First-principles data

Compound & Space group & Case & Theory & Remark & Result \\
\hline
La₈Ge₅Te & I4̄, no. 82 & - & AM05 & - & near-Fermi-level density of states (DOS, window half-width ≈ 0.4 eV) 0.723 states/eV per atom \\
NbSnS₂Se₂ & P3̄m1, no. 164 & Al_Sn defect, on 1 of 4 sublattice sites & optB88-vdW & doubtful: it includes the strain energy of another functional's geometry & substitution energy -2.1 eV \\
ScMn₃Ni₈ & P3m1, no. 156 & Zn_Ni defect (site 1 of 4), on 1 of 24 sublattice sites & optPBE-vdW & - & near-Fermi-level density of states (DOS, window half-width ≈ 0.4 eV) 0.916 states/eV per atom; near-E_F spin polarization -33.59 %; net spin magnetic moment per cell 41.82 μ_B; maximum local spin moment 3.635 μ_B \\
Rb₂In₂SeS₃ & Pm, no. 6 & - & SevenNet-l3i5 (machine-learned potential) & - & average volume per atom 27 Å³ per atom \\
HfPtSi₂ (010) surface & Pmn2₁, no. 31 & 5.7 Å thick film & LDA & - & workfunction 4.7 eV \\
Y₃PS₂ & P3̄m1, no. 164 & - & MS-PBEl & doubtful: it includes the strain energy of another functional's geometry & ΔH_f -2.0 eV per atom \\
BaPb₃ (0001) surface & R3̄m, no. 166 & 22.6 Å thick film & PBEsol & - & near-Fermi-level density of states (DOS, window half-width ≈ 0.2 eV) 0.511 states/eV per atom \\
orthorhombic AgAlO₂ & - & Ca_Ag defect, on 1 of 8 sublattice sites & MS1 & doubtful: it includes the strain energy of another functional's geometry & substitution energy -4.7 eV \\
Hf₂Nb₂CN₃ & P4/mmm, no. 123 & Nb_Hf⁰ defect (next to 2 C and 4 N), 32 atoms per supercell & optB88-vdW & - & near-Fermi-level density of states (DOS, window half-width ≈ 0.4 eV) 0.399 states/eV per atom \\
CuGaGe & F-43m & (110) surface, 8.2 Å film & r²SCAN & - & E_surf 0.8 J/m^2 \\
Sr₂CuO₂ClI (100) surface & I4mm, no. 107 & 5.9 Å thick film & PBEsol & - & workfunction 4.1 eV \\
Heusler HfCo2Sn & Fm-3m & - & PBEsol & doubtful & near-E_F spin polarization -23.31 % \\
Zr₂PdH₂ & - & (100)-oriented slab, approximately 8 Å thick, with Br on the outermost H sites & PBEsol & - & workfunction 3.8 eV \\
Y2PTe & P63/mmc & Ta substituting for Y, 1 in 16 & HSE06 & - & near-Fermi-level density of states (DOS, window half-width ≈ 0.4 eV) 0.309 states/eV per atom \\
BaCaTa₂O₆ & P4/mmm, no. 123 & V_O⁰ defect (6-fold site), relative to the pure elements, supercell of 30 atoms & HSE06 & doubtful: it includes the strain energy of another functional's geometry & energy of formation 6.4 eV \\
NpAsS (100) surface & P4/nmm, no. 129 & 5.7 Å thick film & PBEsol+D3(BJ) & - & near-Fermi-level density of states (DOS, window half-width ≈ 0.2 eV) 2.135 states/eV per atom; near-E_F spin polarization 95.66 %; maximum local spin moment 3.213 μ_B \\